C (Fd-3m, #227), substitutional beryllium dopant, charge -1, spin 1/2, about C3v symmetry, nucleus: C with 4 C at 1.53 to 1.55 Å, 4.02 Å from the atom with the most spin, mean of 3 alike by HSE -> ¹³C hyperfine tensor eigenvalue with the smallest absolute value 4.09 MHz, intermediate-magnitude principal value of the ¹³C hyperfine tensor 4.26 MHz, largest-magnitude principal value of the ¹³C hyperfine tensor 12.2 MHz, core-polarization contribution to the ¹³C isotropic hyperfine coupling constant -2.48 MHz
wurtzite GaN (P63mc, #186), complex of a missing gallium atom and a sulfur atom occupying a nitrogen lattice site, net spin 3 μB at charge +1 and 2 μB at charge 0, in a metastable form at charge 0 by DD-r2SCAN (remark: the spin is unsure; from an extrapolated curve; such barriers missed their lab check, and real ones can be far lower) -> classical electron capture barrier at charge +1 from the configuration coordinate diagram 1.04 eV, ΔE_b for hole capture, q = 0 (classical, from potential energy curves along the configuration coordinate) 0.33 eV
alpha-cristobalite SiO2 (101) surface carrying 4.9 × 10¹⁴ single silanols/cm², band of the O-H stretch of weakly hydrogen-bonded OH bonded to Si (4 modes per cell) at the reacting site after the step O-H* + MoOCl4 → O-MoOCl3* + HCl, 1.6 nm² cell by rev-vdW-DF2 (remark: the product may have lower forms) -> average length of the stretching bonds 0.975 Å
rhombohedral Bi2Se3 (R-3m), vanadium (V, which isn't a vacancy) on Bi's site by r2SCAN+rVV10 with HSE06 band edges (remark: spin-orbit coupling matters here, and is left out; less sure for a partly filled d or f shell; this method missed its lab check) -> trap level E_t − E_v (0/-1) 0.62 eV, trap depth E_c − E_t (0/-1) 0.19 eV
a-Ga2O3, Ga atom (neighbours O at 1.85, 1.89 and 1.98 Å; nearest metal Ga at 3.14 Å; 2.42 Å from the defect) with the most spin in its sphere at an O vacancy with one H 3.4 Å away (charge 0; as H on metal; the missing O was bonded to 3 Ga; the metals nearest to the vacant site are Ga at 2.2 Å, Ga at 2.4 Å, Ga at 2.6 Å, Ga at 3.1 Å and Ga at 3.3 Å) by HSE06 on r2SCAN geometries (remark: not checked against measurements; a learned potential made the glass; this method's Ga and In couplings were 30 to 70% too small in two measured radicals; the isotropic part lacks core polarization; this form is never the stable one in HSE06) -> A_iso(⁶⁹Ga) 4618 MHz, gallium-69 principal hyperfine value of least magnitude 4531 MHz, intermediate-magnitude principal component of the gallium-69 hyperfine interaction 4532 MHz, principal value of A(⁶⁹Ga) with the largest magnitude 4790 MHz
α-Ge, substitutional iron dopant, at the measured lattice, charge -2, spin 2, about D2d symmetry, nucleus: Fe with 4 Ge at 2.40 Å, part of the defect and with the most spin by HSE (remark: transition-metal guests' couplings missed their lab check; the orbital term is left out, and may be large) -> principal value of A(⁵⁷Fe) closest to zero -1.70 MHz, ⁵⁷Fe hyperfine coupling constant A_2 (principal values A_1, A_2, A_3 in order of magnitude) -1.70 MHz, ⁵⁷Fe hyperfine A-tensor principal value (largest in magnitude) -15.8 MHz, core-polarization contribution to the ⁵⁷Fe isotropic hyperfine coupling constant -27.4 MHz
an extra Ga atom in densified amorphous SiO2, mean over cells' lowest sites by PBEsol on r2SCAN geometries (remark: not checked against measurements; the glass is a bond-switching model) -> trap level E_t − E_v (+3/+1) 0.60 eV, trap level E_t − E_v (+1/0) 4.44 eV
Al3Pt2 (P-3m1, #164), freestanding [2-1-10]-oriented nanowire, 1.18 nm in diameter,, 29 atoms per repeat, as Al17Pt12 by RPBE on rescaled r2SCAN geometries (remark: partly reconstructed from the ideal cut) -> g(E_F), electronic density of states per atom at the Fermi level 0.397 states/(eV atom)